1. bixbyite In2O3 in Ia-3, N on O's site next to N on O's site, charge +3, C2 symmetry: PBEsol at r²SCAN's lattice nitrogen–nitrogen bond distance in the defect centre 1.189 angstrom